Simulation summary

Within DFT (PBEsol), Na3YLu2S6 (space group C2/m) (remark: doubtful) is found to have an average electron effective mass of 0.50 m_e.